Computed values

compound & space group & system & method & E_vac − E_CBM [eV] \\
\hline
SrLaAgTe3 & Cmcm & (001) surface, ending in half a plane of SrAgTe over Te, from the bulk band edges & HSE06 hybrid DFT & 3.7 \\